Computed values

the reaction of water with SiH(SiH3)2-Br (a cluster model for silicon previously etched with a halogen) that breaks the Si-Br bond in aqueous solution (associative pathway in pure water, 3 extra explicit H2O) was studied in LC-ωPBE-D3(BJ)/SMD//B3LYP-D4 (remark: this method missed its lab check; no saddle was found, so a constrained structure stands in for it), where its Gibbs energy of the first transition state relative to the separated reactants (Si-O forms, 25 °C) equals 22.3 kJ/mol. Within r2SCAN-D4/SMD//B3LYP-D4, the aqueous-phase hydrolysis of the Si-Ge linkage by water in the SiH(GeH3)F-GeH3 cluster representing SiGe (associative pathway in pure water, 3 extra explicit H2O) (remark: this method missed its lab check; in ωB97M-V/SMD it lies below a neighboring minimum, so is no barrier from that side) is found to have a Gibbs energy of the first transition state relative to the separated reactants (Si-O forms and 2 H transfers, 25 °C) of 54.3 kJ/mol and a Gibbs energy of the third transition state relative to the separated reactants (H transfer, 25 °C) of 47.7 kJ/mol. Within ωB97M-V/SMD//B3LYP-D4, the aqueous cleavage of the Si-O bond of Si(CH3)3-OSi(OH)3 (a cluster model of a silylated oxide or low-k film) by HF (1 M etchant, 3 more waters treated explicitly, associative channel) (remark: this method missed its lab check; in ωB97M-V/SMD it lies below a neighboring minimum, so is no barrier from that side) is found to have a Gibbs energy of the first transition state relative to the separated reactants (Si-F forms and 2 H transfers, 25 °C) of 100.9 kJ/mol and a Gibbs energy of the second transition state relative to the separated reactants (Si-O breaks and 2 H transfers, 25 °C) of 101.2 kJ/mol. boron–fluorine bond rupture by water in [B(OH)F2–F]⁻(aq) (3 further explicit waters, in pure water, dissociative path) was studied in LC-ωPBE-D3(BJ)/SMD//B3LYP-D4 (remark: this method missed its lab check; no saddle was found, so a constrained structure stands in for it), where its Gibbs energy of the first transition state relative to the separated reactants (B-F breaks, 25 °C) equals 95.2 kJ/mol. the aqueous cleavage of the Si-O bond of Si(OH)2-O in the ring Si(OH)2O(SiH2O)3 (a cluster model of SiO2) by water (helped by H3PO4) (1 M etchant, 3 more waters treated explicitly, associative channel) was studied in PBE0-D3(BJ)/SMD//B3LYP-D4 (remark: this method missed its lab check; in ωB97M-V/SMD it lies below a neighboring minimum, so is no barrier from that side), where its Gibbs energy of the first transition state relative to the separated reactants (Si-O forms and H transfer, 25 °C) equals 78.7 kJ/mol and its Gibbs energy of the second transition state relative to the separated reactants (H transfer, 25 °C) equals 84.5 kJ/mol. Si–Si bond cleavage by water in the Si cluster model Si(OH)3-SiH3 in the aqueous phase (associative pathway in pure water, 6 extra explicit H2O) was studied in LC-ωPBE-D3(BJ)/SMD//B3LYP-D4 (remark: this method missed its lab check; in ωB97M-V/SMD it lies below a neighboring minimum, so is no barrier from that side), where its Gibbs energy of the first transition state relative to the separated reactants (Si-O forms and H transfer, 25 °C) equals 70.9 kJ/mol. Within PBE0-D3(BJ)/SMD//B3LYP-D4, the aqueous cleavage of the Ge-H bond of GeH(GeH3)2-H (a cluster model of germanium) by OH⁻ (6 further explicit waters, etchant at 1 mol/L, direct path with no adduct) (remark: this method missed its lab check; no saddle was found, so a constrained structure stands in for it) is found to have a Gibbs energy of the first transition state relative to the separated reactants (Ge-O forms and Ge-H breaks, 25 °C) of 120.9 kJ/mol. Within ωB97M-V/C-PCM//B3LYP-D4, the cleavage of the Sn–O bond in the tin-oxo resist model cluster Sn(CH3)(OH)2-OSn(OH)2CH3 by aqueous H3PO4 (3 additional explicit water molecules, 1 M etchant, pathway in which the metal first binds the incoming group) (remark: this method missed its lab check; no saddle was found, so a constrained structure stands in for it; includes the metal's uptake of water; the metal may hold too few waters; forms with a further bridge, which can be much lower, were left out) is found to have a Gibbs energy of the first transition state relative to the separated reactants (Sn-O forms, 25 °C) of -16.5 kJ/mol and a Gibbs energy of the third transition state relative to the separated reactants (Sn-O breaks, 25 °C) of -33.5 kJ/mol. Within LC-ωPBE-D3(BJ)/SMD//B3LYP-D4, the aqueous cleavage of the Si-C bond of Si(CH2SiH3)2F-CH2SiH3 (a cluster model of SiC or SiCO) by HF (3 further explicit waters, etchant at 1 mol/L, associative path) (remark: this method missed its lab check; in ωB97M-V/SMD it lies below a neighboring minimum, so is no barrier from that side) is found to have a Gibbs energy of the first transition state relative to the separated reactants (Si-F forms and 2 H transfers, 25 °C) of 62.7 kJ/mol. the aqueous Sn(OH)3-OSn(OH)3 + F⁻ reaction (Sn–O cleavage, SnO2 cluster model) (no further explicit waters, etchant at 1 mol/L, a path on which the metal first binds the new group) was studied in PBE0-D3(BJ)/SMD//B3LYP-D4 (remark: this method missed its lab check; in ωB97M-V/SMD it lies below a neighboring minimum, so is no barrier from that side; includes the metal's uptake of water; the metal may hold too few waters; with so few waters the separated reactants lie too high, so the etchant seems too reactive; forms with a further bridge, which can be much lower, were left out), where its Gibbs energy of the first transition state relative to the separated reactants (Sn-F forms, 25 °C) equals -51.9 kJ/mol. the oxidation of the Si–C bond in Si(OH)3-CH3 (a cluster model of a low-k organosilicate dielectric) by aqueous H2O2 (stepwise oxidative pathway, 1 M etchant, 3 added explicit waters) was studied in r2SCAN-D4/SMD//B3LYP-D4 (remark: this method missed its lab check; in ωB97M-V/SMD it lies below a neighboring minimum, so is no barrier from that side), where its Gibbs energy of the first transition state relative to the separated reactants (Si-O forms and 2 H transfers, 25 °C) equals 80.5 kJ/mol. the oxidation of the Si–Si bond in the silicon cluster model SiF3-SiH3 by HO2⁻ in aqueous solution (stepwise oxidative pathway, 1 M etchant, 3 added explicit waters) was studied in LC-ωPBE-D3(BJ)/SMD//B3LYP-D4 (remark: this method missed its lab check; no saddle was found, so a constrained structure stands in for it), where its Gibbs energy of the first transition state relative to the separated reactants (Si-O forms, 25 °C) equals 29.2 kJ/mol. Within ωB97M-V/SMD//B3LYP-D4, the aqueous cleavage of the Si-Ge bond of Si(GeH3)(OH)2-GeH3 (a cluster model of SiGe) by water (3 further explicit waters, in pure water, associative path) (remark: this method missed its lab check; in ωB97M-V/SMD it lies below a neighboring minimum, so is no barrier from that side) is found to have a Gibbs energy of the first transition state relative to the separated reactants (Si-O forms and H transfer, 25 °C) of 70.6 kJ/mol and a Gibbs energy of the third transition state relative to the separated reactants (H transfer, 25 °C) of 45.0 kJ/mol. Within ωB97M-V/C-PCM//B3LYP-D4, the aqueous In–As oxidation reaction between Br2 and the In(OH)2(H2O)–AsH2 molecular cluster model of InAs (stepwise oxidative pathway, 1 M etchant, 3 added explicit waters) (remark: this method missed its lab check; no saddle was found, so a constrained structure stands in for it; in ωB97M-V/SMD it lies below a neighboring minimum, so is no barrier from that side; includes the metal's uptake of water; the metal may hold too few waters) is found to have a Gibbs energy of the first transition state relative to the separated reactants (As-Br forms and Br-Br breaks, 25 °C) of 3.6 kJ/mol and a Gibbs energy of the second transition state relative to the separated reactants (As-Br forms and In-As breaks, 25 °C) of -170.5 kJ/mol. the aqueous cleavage of the Ge-Ge bond of GeHF2-GeH3 (a cluster model of germanium) by HF (3 further explicit waters, etchant at 1 mol/L, associative path) was studied in r2SCAN-D4/SMD//B3LYP-D4 (remark: this method missed its lab check; in ωB97M-V/SMD it lies below a neighboring minimum, so is no barrier from that side), where its Gibbs energy of the first transition state relative to the separated reactants (Ge-F forms and H transfer, 25 °C) equals 20.9 kJ/mol and its Gibbs energy of the third transition state relative to the separated reactants (H transfer, 25 °C) equals 141.6 kJ/mol. the aqueous cleavage of the Al-N bond of Al(OH)2(H2O)-NHAl(OH)2(H2O) (a cluster model of AlN) by Cl⁻ (3 further explicit waters, etchant at 1 mol/L, a path on which the metal first binds the new group) was studied in r2SCAN-D4/SMD//B3LYP-D4 (remark: this method missed its lab check; in ωB97M-V/SMD it lies below a neighboring minimum, so is no barrier from that side; includes the metal's uptake of water; the metal may hold too few waters; forms with a further bridge, which can be much lower, were left out), where its Gibbs energy of the first transition state relative to the separated reactants (Al-Cl forms, 25 °C) equals 7.0 kJ/mol. the wet-etch step in which F⁻(aq) cleaves the Ge-Ge bond of GeH(GeH3)(SiH3)-GeH3 (cluster model of SiGe) (explicit solvation by 3 extra waters, 1 molar etchant, direct channel, not via an adduct) was studied in ωB97M-V/C-PCM//B3LYP-D4 (remark: this method missed its lab check; no saddle was found, so a constrained structure stands in for it), where its Gibbs energy of the first transition state relative to the separated reactants (Ge-F forms and Ge-Ge breaks, 25 °C) equals 147.7 kJ/mol. the aqueous Si(OH)3-OSiH3 + H2SO4 reaction (Si–O cleavage, SiO2 cluster model) (associative mechanism, 3 additional explicit waters, preformed etchant complex at 1 mol/L) was studied in ωB97M-V/C-PCM//B3LYP-D4 (remark: this method missed its lab check; in ωB97M-V/SMD it lies below a neighboring minimum, so is no barrier from that side), where its Gibbs energy of the first transition state relative to the separated reactants (Si-O forms and 2 H transfers, 25 °C) equals 49.0 kJ/mol. Within ωB97M-V/C-PCM//B3LYP-D4, the F⁻-assisted hydrolysis of the Si–Si bond in the silicon cluster model SiH2(SiH3)-SiH3 in aqueous solution (explicit solvation by 3 extra waters, 1 molar etchant, direct channel, not via an adduct) (remark: this method missed its lab check; no saddle was found, so a constrained structure stands in for it) is found to have a Gibbs energy of the first transition state relative to the separated reactants (Si-O forms, Si-Si breaks and H transfer, 25 °C) of 100.8 kJ/mol. Within r2SCAN-D4/SMD//B3LYP-D4, the aqueous cleavage of the Si-O bond of Si(CH2SiH3)(OH)2-OSiH3 (a cluster model of a low-k film or a silane's monolayer) by water (associative pathway in pure water, 3 extra explicit H2O) (remark: this method missed its lab check; in ωB97M-V/SMD it lies below a neighboring minimum, so is no barrier from that side) is found to have a Gibbs energy of the first transition state relative to the separated reactants (Si-O forms and 2 H transfers, 25 °C) of 81.7 kJ/mol and a Gibbs energy of the second transition state relative to the separated reactants (Si-O breaks and H transfer, 25 °C) of 86.6 kJ/mol. the aqueous cleavage of the Si-Ge bond of Si(GeH3)3-GeH3 (a cluster model of SiGe) by water (3 further explicit waters, in pure water, direct path with no adduct) was studied in r2SCAN-D4/SMD//B3LYP-D4 (remark: this method missed its lab check; no saddle was found, so a constrained structure stands in for it), where its Gibbs energy of the first transition state relative to the separated reactants (Si-O forms, Si-Ge breaks and H transfer, 25 °C) equals 140.2 kJ/mol. the aqueous cleavage of the Si-H bond of Si(OSiH3)(SiH3)2-H (a cluster model of silicon's native oxide) by water (3 further explicit waters, in pure water, associative path) was studied in PBE0-D3(BJ)/SMD//B3LYP-D4 (remark: this method missed its lab check; in ωB97M-V/SMD it lies below a neighboring minimum, so is no barrier from that side), where its Gibbs energy of the first transition state relative to the separated reactants (Si-O forms and 2 H transfers, 25 °C) equals 87.1 kJ/mol. Within PBE0-D3(BJ)/SMD//B3LYP-D4, the aqueous-phase scission of the Si-O linkage by H3PO4 in the Si(OSiH3)2(CH3)-OSiH3 cluster representing a low-κ SiCOH dielectric (1 M etchant, 3 more waters treated explicitly, associative channel) (remark: this method missed its lab check; in ωB97M-V/SMD it lies below a neighboring minimum, so is no barrier from that side) is found to have a Gibbs energy of the first transition state relative to the separated reactants (Si-O forms, 25 °C) of 79.5 kJ/mol. the aqueous cleavage of the Ge-Ge bond of GeH(GeH3)2-GeH3 (a cluster model of germanium) by OH⁻ (3 further explicit waters, etchant at 1 mol/L, direct path with no adduct) was studied in LC-ωPBE-D3(BJ)/SMD//B3LYP-D4 (remark: this method missed its lab check; no saddle was found, so a constrained structure stands in for it; in ωB97M-V/SMD it lies below a neighboring minimum, so is no barrier from that side), where its Gibbs energy of the first transition state relative to the separated reactants (Ge-O forms and Ge-Ge breaks, 25 °C) equals 106.0 kJ/mol.